First-principles data

With hybrid DFT (HSE06), we obtain for Li2MgCdCl6 (R3) a calculated energy band gap of 5.39 eV.

With r2SCAN+U, we obtain for InK3Np2O9 (P-3m1) a calculated energy band gap of 2.30 eV.

Calculations on F6HgLiNa2 (P1) with hybrid DFT (HSE06) yield a calculated energy band gap of 1.55 eV.

Calculations on Ra2S4V (P21/m) with hybrid DFT (HSE06) yield a calculated energy band gap of 1.90 eV.

With hybrid DFT (HSE06), we obtain for Fr4TeSe (P4/mmm) a calculated energy band gap of 2.09 eV.

With hybrid DFT (HSE06), we obtain for AcNiReO6 (P312) a calculated energy band gap of 2.35 eV.

Calculations on Ac2CeNa3S6 (C2/m) with hybrid DFT (HSE06) yield a calculated energy band gap of 3.12 eV.

Calculations on C23H34O3 (P1) with r2SCAN+rVV10 yield a calculated energy band gap of 3.80 eV.